First-principles data

| Compound | Symmetry | System | Theory | Remark | Calculated widest gap near the Fermi level [eV] | Calculated gap between filled and empty levels [eV] |
|---|---|---|---|---|---|---|
| SnGe2SiSe8 | P2 | Al substituting for Ge (site 2 of 2), 1 in 8 | r²SCAN | doubtful: the moment doesn't fit the electron count, so bands are partly filled on this k-mesh | 1.933 | 0.000 |